Calculated properties

Within DFT-r2SCAN, orthorhombic CuBSSe (I2_12_12_1) (remark: without LO-TO splitting) is found to have a highest optical phonon frequency at Γ of 632 1/cm.
Ti4RuPd (P4/mmm) was studied in HISS (remark: without LO-TO splitting), where its highest optical phonon frequency at Γ equals 367 1/cm.
Within rev-vdW-DF2, stannite copper zinc germanium sulfide (I-42m) (remark: without LO-TO splitting) is found to have a highest optical phonon frequency at Γ of 345 1/cm.
Cu3PSe4 (I-42m) was studied in DFT-r2SCAN (remark: without LO-TO splitting), where its highest optical phonon frequency at Γ equals 354 1/cm.